Computed values

crystal; space group; system; theory; remark; surface formation energy [J m-2]
CsAgSe4; P212121; (010) surface, 8.9 Å film; PBEsol+D3(BJ); doubtful: it includes the strain energy of another functional's geometry; 0.56
AgCu9 (101) surface; P4/mmm, No. 123; 10.2-Å-thick slab; DFT (PBEsol); -; 1.75
Fe5Pt; R-3m; (11-20) surface, 5.8 Å film; DFT (PBEsol); not the ground state; 1.61
Ni3Sn; P63/mmc; (10-10) surface, 4.5 Å film; r2SCAN meta-GGA; -; 1.44
FeRh4Si2; R-3m; (10-11) surface, 10.4 Å film; PET-OMat-S (machine-learned potential); -; 1.91
In2Mg5Sn2 (001) surface; C2/m, No. 12; 12.4-Å-thick slab; PET-MAD-S 1.6 (machine-learned potential); -; 0.65
CoTe2 (100) surface; C2/m, No. 12; 9.6-Å-thick slab; MS-PBEl; doubtful: it includes the strain energy of another functional's geometry; 0.50
F6HHgLi2 (100) surface; C2/m, No. 12; 11.2-Å-thick slab; HSE03+SOC; doubtful: it includes the strain energy of another functional's geometry; 0.14